Within PET-OMAD-S (machine-learned potential), TaRuCo2 (space group P4/mmm) (+2.4% strain along the [100] axis, no transverse cell relaxation) is found to have a lowest optical phonon frequency at Γ (imaginary shown as negative) of 143.1 1/cm.
Within PET-OMat-S (machine-learned potential), Fe3PtPd4 (space group Pmmm) is found to have a lowest optical phonon frequency at Γ (imaginary shown as negative) of 55.96 1/cm.
Within MACE-MPA-0 (machine-learned potential), Li3SbO4 (space group P-43n) is found to have a lowest optical phonon frequency at Γ (imaginary shown as negative) of 102.5 1/cm.
K2NaBi (space group P63/mmc) was studied in BEEF-vdW, where its lowest optical phonon frequency at Γ (imaginary shown as negative) equals 36.16 1/cm.
Within MACE-MPA-0 (machine-learned potential), HfTiAg (space group P4/nmm) is found to have a lowest optical phonon frequency at Γ (imaginary shown as negative) of 74.71 1/cm.
NbPt2Co (space group P4/mmm) was studied in r2SCAN meta-GGA, where its lowest optical phonon frequency at Γ (imaginary shown as negative) equals 75.61 1/cm.
Mg2ScHg (space group I4/mmm) was studied in PET-OMat-S (machine-learned potential), where its lowest optical phonon frequency at Γ (imaginary shown as negative) equals 56.30 1/cm.
Within PET-OMat-S (machine-learned potential), Nb3Ru4Zn (space group R-3m) is found to have a lowest optical phonon frequency at Γ (imaginary shown as negative) of 113.2 1/cm.
Cu5AgNi2 (space group I4/mmm) was studied in SevenNet-l3i5 (machine-learned potential), where its lowest optical phonon frequency at Γ (imaginary shown as negative) equals 107.8 1/cm.
Within SevenNet-0+D3(BJ) (machine-learned potential), C4Br2F6Te (space group C2/c) is found to have a lowest optical phonon frequency at Γ (imaginary shown as negative) of -34.60 1/cm.
Within SevenNet-l3i5+D3(BJ) (machine-learned potential), In4TeSe2S (space group P3m1) is found to have a lowest optical phonon frequency at Γ (imaginary shown as negative) of 15.79 1/cm.
Within MACE-MPA-0 (machine-learned potential), Co5NiSi6 (space group C2/m) is found to have a lowest optical phonon frequency at Γ (imaginary shown as negative) of 104.8 1/cm.
LiLuNiSi (space group F-43m) was studied in B3LYP, where its lowest optical phonon frequency at Γ (imaginary shown as negative) equals 161.0 1/cm.
Mg3Co4Ga (space group P4/mmm) was studied in DFT (PBEsol), where its lowest optical phonon frequency at Γ (imaginary shown as negative) equals 102.2 1/cm.
Within DFT (PBEsol), Mo2AuSe4 (space group Fd-3m) (remark: not the ground state) is found to have a lowest optical phonon frequency at Γ (imaginary shown as negative) of -139.9 1/cm.
V2WFe (space group Fm-3m) was studied in DFT (PBEsol), where its lowest optical phonon frequency at Γ (imaginary shown as negative) equals 232.8 1/cm.